Within r²SCAN, the (013) surface of orthorhombic Cs2TeO4 (caesium tellurate) in Pnma is found to have a γ_surf of 0.22 J/m².
a (123)-oriented tetragonal HgAg2SiO4 surface in I-4 was studied in r²SCAN, where its γ_surf equals 0.56 J/m².
The (131) surface of Hf3Ti3C2N3 in Cm was studied in PBEsol, where its γ_surf equals 1.90 J/m².
Within r2SCAN+rVV10, a (111)-oriented half-Heusler PbPtZr surface is found to have a γ_surf of 1.75 J/m².
a (001)-oriented orthorhombic ordered K0.5Na2.5As surface in Immm was studied in r2SCAN+rVV10, where its γ_surf equals 0.35 J/m².
Within r²SCAN, a (120)-oriented orthorhombic Ga2Cu2Pt3 surface in Ibam is found to have a γ_surf of 1.28 J/m².
Within r2SCAN+rVV10, a (12-32)-oriented rhombohedral Be3HgI6 surface in R-3 is found to have a γ_surf of 0.20 J/m².
Within r²SCAN, a (118)-oriented tetragonal Zn3Si2P2Se4 surface in I-42d (remark: perhaps lowered by a distortion) is found to have a γ_surf of 0.72 J/m².